Calculated properties

- Ti5Si3 [P63/mcm], Bi migration by the vacancy mechanism, on Ti's site, paired with a vacancy of Ti: r2SCAN μ(Bi) in the lowest-energy state 0 Bohr magnetons, ΔV_rel (ground state) 4.6 Å3, shortest Bi-Si distance in the lowest-energy state 2.75 Å, shortest Bi-Ti distance in the lowest-energy state 3.06 Å
- V2AlC [P63/mmc], Bi migration by the vacancy mechanism, on Al's site, paired with a vacancy of Al: r2SCAN μ(Bi) at the transition state 0 Bohr magnetons, relaxation volume ΔV_rel at the transition state 8.2 Å3, nearest bismuth-vanadium distance at the transition state 2.74 Å, nearest bismuth-aluminum distance at the transition state 2.77 Å